First-principles data

crystal; space group; case; method; d_min(He-V) [Å]; d_min(He-Si) [Å]; distance between the He atom and the closest Si site of the perfect lattice [Å]
hexagonal vanadium disilicide; No. 180; He at an interstitial site, lowest-energy site, He coordinated by 1 V and 2 Si; r2SCAN meta-GGA; 1.70; 1.89; 1.43